Simulation summary

r²SCAN predicts that the (011̄1) surface plane of MnCu₂P₂ (space group P3̄m1, trigonal) has a surface energy of 0.6 J/m^2.
r²SCAN gives the (011̄2) surface plane of Cs₂KYH₆ (space group R3̄m, rhombohedral) a surface energy of 0.2 J/m^2.
r²SCAN predicts that the (201) surface of Ba16TiOsW6O40 (space group Cm) (remark: may be polar) has a surface energy of 0.6 J/m^2.
r²SCAN predicts that the (310) surface plane of Hf₂NbSi₂ (space group P4/mbm, tetragonal) has a surface energy of 2.5 J/m^2.
r²SCAN gives the (101̄1) surface plane of Zr₂CdO (space group P6₃/mmc, hexagonal) a surface energy of 1.2 J/m^2.
r²SCAN gives the (001) surface plane of LiSrLa₃ZnSb₂O₁₂ (space group Pc, monoclinic) (remark: may be polar) a surface energy of 1.4 J/m^2.
r²SCAN+rVV10 gives the (100) surface of LaRu2B2 (space group Fddd) a surface energy of 2.2 J/m^2.
r²SCAN gives the (101̄) surface plane of SrCa₂N₂ (space group C2/m, monoclinic) a surface energy of 0.7 J/m^2.